Simulation summary

Task: estimate the transition-state theory on rev-vdW-DF2//r2SCAN+rVV10 result for the reaction [C5H15N2Si]* + Ru(tmm)(CO)3 → [C5H15N2Si]Ru(tmm)(CO)2* + CO (Ru(tmm)(CO)3 = tricarbonyl(trimethylenemethane)ruthenium) at a full inhibitor layer of tris(dimethylamino)(methyl)silane (bound by SiMe(NMe2)3 + H* → SiC5H15N2* + C2H7N; 1.4 per nm²) on amorphous SiO2 with 4.1 OH per nm² (1.45 nm² cell, gas at 10 Pa) (remark: not checked against measurements; an unconfirmed saddle; one patch of a glass that a learned potential made; the slab has a lower form; with estimated vibrations).
Answer: log10 of the net rate per site in s⁻¹, ignoring competing reactions (150 °C) -19.6, log10 of the net rate per site in s⁻¹, ignoring competing reactions (250 °C) -16.2 and log10 of the net rate per site in s⁻¹, ignoring competing reactions (350 °C) -13.8